Calculated properties

* Co(CO)3(NO) adsorbed on Co/Si-terminated CoSi(100) precovered with 4.3 I per nm², 1.17 nm² cell: rev-vdW-DF2 (remark: the surface itself rearranges; an adsorbed state may be short-lived) shortest bond from adsorbate O to surface Co 2.03 Å, longest Co-C bond length within the adsorbate 2.23 Å, longest C-O bond length within the adsorbate 1.17 Å, Co-N bond length within the adsorbate 1.94 Å, N-O bond length within the adsorbate 1.56 Å